crystal & symmetry & case & functional & result \\
\hline
NbVN$_2$ (100) & Imm2 & 8.5 Å slab & GGA-PBEsol & mean density of states in a window of roughly ±0.2 eV centred on E$_F$ 0.368 states/eV per atom; spin polarisation in the vicinity of the Fermi level 13.00 % \\
Hf$_2$CoAu (001) & P2$_1$/m & 12.2 Å slab & GGA-PBEsol & mean density of states in a window of roughly ±0.2 eV centred on E$_F$ 0.609 states/eV per atom \\
SrSc$_4$Ni$_5$ (110) & P4/mmm & 6.8 Å slab & HSE12 & mean density of states in a window of roughly ±0.2 eV centred on E$_F$ 0.386 states/eV per atom \\
Ru$_3$CuAl$_2$ (11$\bar{2}$0) & P$\bar{3}$m1 & 4.2 Å slab & HSE & mean density of states in a window of roughly ±0.2 eV centred on E$_F$ 0.794 states/eV per atom \\
Ti$_2$CoNi$_2$Si$_4$ (11$\bar{2}$0) & P3m1 & 3.8 Å slab & r²SCAN+rVV10 & mean density of states in a window of roughly ±0.2 eV centred on E$_F$ 0.688 states/eV per atom \\
TaSn$_2$ (100) & Fddd & 8.4 Å slab & optPBE-vdW & mean density of states in a window of roughly ±0.2 eV centred on E$_F$ 0.703 states/eV per atom \\
MoReS$_3$Se & Cm & - & optPBE-vdW & mean density of states in a window of roughly ±0.2 eV centred on E$_F$ 0.498 states/eV per atom \\
SrAu$_2$Cu (11$\bar{2}$0) & R$\bar{3}$m & 11.1 Å slab & MS-PBEl & mean density of states in a window of roughly ±0.2 eV centred on E$_F$ 0.304 states/eV per atom \\
Eu & P63/mmc & (10-10) surface, 9.9 Å film & GGA-PBEsol & mean density of states in a window of roughly ±0.2 eV centred on E$_F$ 2.036 states/eV per atom; spin polarisation in the vicinity of the Fermi level 48.15 %; highest spin magnetic moment among all atomic sites 7.380 μB \\
TiNbSi$_4$ (001) & C2/m & 21.5 Å slab & LDA & mean density of states in a window of roughly ±0.2 eV centred on E$_F$ 0.437 states/eV per atom \\
NbAu$_2$ (10$\bar{1}$0) & P6/mmm & 4.0 Å slab & LDA & mean density of states in a window of roughly ±0.2 eV centred on E$_F$ 1.284 states/eV per atom \\
ZnAl (100) & P4/nmm & 12.7 Å slab & GGA-PBEsol & mean density of states in a window of roughly ±0.2 eV centred on E$_F$ 0.339 states/eV per atom \\
LaRuSi2 & P21/m & (010) surface, 6.1 Å film & GGA-PBEsol & mean density of states in a window of roughly ±0.2 eV centred on E$_F$ 0.636 states/eV per atom \\
Bi3Sb2Te2 & C2/m & - & BEEF-vdW & mean density of states in a window of roughly ±0.2 eV centred on E$_F$ 0.308 states/eV per atom \\
Sc2Fe2CSn2 & C2/m & (010) surface, 8.4 Å film & vdW-DF & mean density of states in a window of roughly ±0.2 eV centred on E$_F$ 0.634 states/eV per atom; spin polarisation in the vicinity of the Fermi level -17.09 %; highest spin magnetic moment among all atomic sites 2.369 μB \\
CaAgGe$_2$ (010) & P2$_1$/m & 6.4 Å slab & r²SCAN+SOC & mean density of states in a window of roughly ±0.2 eV centred on E$_F$ 0.290 states/eV per atom \\